Simulation summary

Calculations on a neutral Ga-on-Ti antisite (11-fold site) in Ti5GaSi2 in I4/mcm (32-atom cell, from the pure elements) with PET-OMat-S (machine-learned potential) yield a defect formation enthalpy ΔHf of 1.19 eV.
Calculations on a neutral tellurium-on-selenium antisite (TeSe) (site 1 of 2) in W2MoSe2Te4 in P3m1 (pure-element reservoirs, 36-atom supercell) with HSE06 (remark: doubtful: it includes the strain energy of another functional's geometry) yield a defect formation enthalpy ΔHf of 0.60 eV.
With r²SCAN, we obtain for a neutral titanium monovacancy (VTi) (next to 12 Fe and 4 Ti) in Ti3Fe8Al in R3m (pure-element reservoirs, 36-atom supercell) (remark: doubtful: it includes the strain energy of another functional's geometry) a defect formation enthalpy ΔHf of 3.61 eV.
With LDA, we obtain for a neutral germanium monovacancy (VGe) (site 1 of 2) in ordered Ge0.125Si0.875 in R3m (48-atom simulation cell, Ge-rich chemical potentials) (remark: doubtful: it includes the strain energy of another functional's geometry) a defect formation enthalpy ΔHf of 3.68 eV.
With r²SCAN, we obtain for a neutral Te vacancy (site 3 of 4) in InGa4Te7 in Pmn21 (24-atom cell, from the pure elements) (remark: doubtful: the cells may be in different spin or electronic states, so their differences needn't come from the stated change) a defect formation enthalpy ΔHf of 1.23 eV.
With r²SCAN, we obtain for a neutral nitrogen interstitial defect (N_i) in Mn2CoGe in P4/mmm (pure-element reservoirs, 32-atom supercell) (remark: doubtful: it includes the strain energy of another functional's geometry) a defect formation enthalpy ΔHf of 0.55 eV.
Calculations on a neutral hafnium monovacancy (VHf) in HfTiMoNi in P4mm (pure-element reservoirs, 32-atom supercell) with optPBE-vdW (remark: doubtful: it includes the strain energy of another functional's geometry) yield a defect formation enthalpy ΔHf of 3.27 eV.
Calculations on a neutral arsenic monovacancy (VAs) (site 2 of 3) in La8As5S3 in R-3m (pure-element reservoirs, 32-atom supercell) with optB88-vdW (remark: doubtful: it includes the strain energy of another functional's geometry) yield a defect formation enthalpy ΔHf of 3.90 eV.
With HSE06, we obtain for a neutral carbon monovacancy (VC) (next to 6 Hf) in ordered Hf1.5Zr0.5CSn in P3m1 (pure-element reservoirs, 32-atom supercell) (remark: doubtful: it includes the strain energy of another functional's geometry) a defect formation enthalpy ΔHf of 3.48 eV.
Calculations on a neutral zirconium monovacancy (VZr) (11-fold site) in Zr6SnBi2 in P31m (pure-element reservoirs, 27-atom supercell) with r²SCAN yield a defect formation enthalpy ΔHf of 1.94 eV.
Calculations on a neutral tin interstitial (Sn_i) in SnSi4CGe4 in I-4m2 (pure-element reservoirs, 50-atom supercell) with PBEsol yield a defect formation enthalpy ΔHf of 2.82 eV.
Calculations on a neutral oxygen interstitial defect (O_i) in Zr2Ti5NiSi8 in Pm (pure-element reservoirs, 32-atom supercell) with r²SCAN yield a defect formation enthalpy ΔHf of -2.23 eV.